[LAK ΔSCF on r2SCAN geometries] amorphous SiO2 layer between (001)-oriented TiN electrodes with an additional 1.7 oxygen atoms per square nanometre, Si atom (bonded to 4 O at 1.58 to 1.69 Å; bonded to the added O; 2.8 Å into the amorphous SiO2 from the electrode's outer plane) at interstitial O (1.8 Å into the amorphous SiO2 from the electrode's outer plane) in a stack (remark: atoms' shifts narrowly missed their lab check; one small model of the interface; the oxide's binding energies are probably too high): Si 2p CEBE (zero at EF, scale calibrated to one measured line) = 103.31 eV